Hf4Ru5In [P4/mmm] was studied in r²SCAN, where its E_form equals -0.74 eV per atom.